crystal & space group & measured & functional & remark & energy of formation [eV/atom] \\
\hline
Cs2F4Sr & I4/mmm & - & r2SCAN+D4 & - & -3.5 \\
MgAuP & P4/nmm & - & WC & doubtful: it includes the strain energy of another functional's geometry & -0.3 \\
calcium carbonate & C2/m & CaCO3 (limestone (calcite), R-3c): formation enthalpy = -1206.9 kJ/mol, or -2.5017 eV/atom (298.15 K) & DFT-PBEsol & - & -2.3 \\
Ag2NaInBr4 & P2/m & - & DFT-PBEsol & - & -0.8 \\
Ba2GaNbO6 & Fm-3m & - & RPA@r2SCAN & - & -2.9 \\
Rh3Ta2Y & P4/mmm & - & DFT-PBEsol & - & -0.5 \\
S4Se4Sn3Ti & P3m1 & - & rVV10 & - & -0.6 \\
ordered In0.5Ga0.5Se0.25S0.75 & Pm & - & r2SCAN+SOC & - & -0.6 \\
OPd2S & Fmmm & - & DFT-r2SCAN & - & -0.5 \\
ordered In0.25Ga0.75P & Pmm2 & - & DFT-PBEsol & - & -0.3 \\
O4SrZn3 & Pm-3m & - & DFT-HSE06 & - & -1.5 \\
GaMoZn2 & P4/mmm & - & PET-OMat-S (machine-learned potential) & - & 0.0 \\
Cu2InGaS4 & I-42m & - & PBEsol+D3(BJ) & - & -0.6 \\
Mo2PtCo & Pmm2 & - & DFT (LDA) & doubtful: it includes the strain energy of another functional's geometry & -0.2 \\
ordered AgGaSe0.5Te1.5 & C2 & - & AM05 & doubtful: it includes the strain energy of another functional's geometry & -0.3 \\
Al8PAs7 & R3m & - & DFT-PBEsol & - & -0.5 \\
Ca4N6SbTa & C2 & - & DFT-PBEsol & - & -0.9 \\
Ag2Rh3Zn & P4/mmm & - & DFT-HSE06 & doubtful & 0.1 \\
YAt3 & Cmcm & - & HSE06+D3(BJ) & - & -1.7 \\
Ag2GaGeSr & Imm2 & - & PET-OMat-S (machine-learned potential) & - & -0.3 \\
Al2AsB2P3 & Pm & - & SevenNet-l3i5 (machine-learned potential) & - & -0.3 \\
CuSnBi & P63mc & - & PET-OMAD-S (machine-learned potential) & - & 0.1 \\
MgN4Sc2Si & I-42m & - & r2SCAN+D3(BJ)-ATM & - & -1.6 \\
ordered NbNiGe0.5Si0.5 & P4mm & - & DFT-PBEsol & - & -0.6 \\